Calculations on Pd3Se2 (space group R32) with DFT-r2SCAN yield a 298 K rms displacement ⟨u_c²⟩^(1/2) of palladium atoms of 0.085 Å, a 298 K rms displacement ⟨u_⊥c²⟩^(1/2) of palladium atoms of 0.090 Å, a 298 K rms displacement ⟨u_c²⟩^(1/2) of selenium atoms of 0.082 Å and a 298 K rms displacement ⟨u_⊥c²⟩^(1/2) of selenium atoms of 0.083 Å.
With r2SCAN+rVV10, we obtain for BaPt2Sb2 (space group C2/m) a principal EFG component V_zz at the Pt site of 17.8 ×10²¹ V/m² and an EFG asymmetry parameter η at the Pt site of 0.77.
Calculations on PdBr4Cl (space group P-1) with r2SCAN+rVV10 shifted to the HSE06 gap yield an absorption coefficient at 589 nm from direct transitions of 4.1 per μm.
Calculations on Ac2MgFeO6 (space group C2/m) with r2SCAN+U shifted to the HSE06 gap yield an absorption coefficient at 589 nm from direct transitions of 9.9 per μm.
Calculations on MnRhIr2 (space group P4/mmm) with r2SCAN+SOC yield an orbital contribution to the Mn magnetic moment with spins oriented along the c axis of 0.047 Bohr magnetons.
Calculations on La12MgCo6 (space group Im-3) with DFT-r2SCAN yield a mean spins by Hirshfeld partitioning (Co) of 0.81 μB.
Calculations on a Sc interstitial in YScO3 (space group P63cm) (defect formation energy minimized over growth conditions) with r2SCAN with HSE06 band edges yield an energy of defect formation with the Fermi level at the gap centre of -1.39 eV.
Calculations on CaHgP2O7 (space group P-1) with DFT-r2SCAN yield a principal EFG component V_zz at the Hg site of 15.7 ×10²¹ V/m² and an EFG asymmetry parameter η at the Hg site of 0.81.